- a-Ga-Zn-O (cation ratio Ga:Zn = 2:1), O vacancy (charge +1; the missing O was bonded to 2 Ga and 1 Zn; nearest metals Ga at 1.7 Å, Ga at 1.7 Å, Zn at 2.1 Å, Zn at 3.6 Å and Zn at 3.8 Å): LAK on r2SCAN geometries (remark: not checked against measurements; a learned potential made the glass; this form is never the stable one in HSE06) square root of the second central moment of the full EPR spectrum due to In, Ga and H hyperfine interactions 50.5 mT, square root of the second central moment of the full EPR spectrum due to In, Ga and H hyperfine interactions without the nucleus contributing most 12.6 mT, spin participation ratio (as a fraction of a cell of about 170 atoms) 0.055
- amorphous In-Ga-Zn oxide (In:Ga:Zn = 1:1:2), O vacancy with one H 3.6 Å away (charge 0; as H on metal; the missing O was bonded to 1 In, 1 Ga and 2 Zn; the metals nearest to the vacant site are In at 2.0 Å, In at 2.0 Å, Zn at 2.1 Å, Ga at 2.6 Å and Zn at 3.3 Å): DFT (r2SCAN) (remark: not checked against measurements; a learned potential made the glass; it may ionize in a larger cell; this form is never the stable one in HSE06) square root of the second central moment of the full EPR spectrum due to In, Ga and H hyperfine interactions 247.5 mT, square root of the second central moment of the full EPR spectrum due to In, Ga and H hyperfine interactions without the nucleus contributing most 142.5 mT, spin participation ratio (as a fraction of a cell of about 160 atoms) 0.094